First-principles data

r2SCAN predicts that AuGaSr2 [Amm2, No. 38] has a polycrystalline transverse sound velocity of 1.425 km/s and a Debye temperature from elastic constants of 152.5 K.
WC predicts that Ba2CdSe2F2 [P-4m2] (+2.4% shear strain between [100] and [001]) has a total energy per atom referenced to zero strain of 1.378 meV per atom and a shear component of the stress tensor of 0.753 GPa.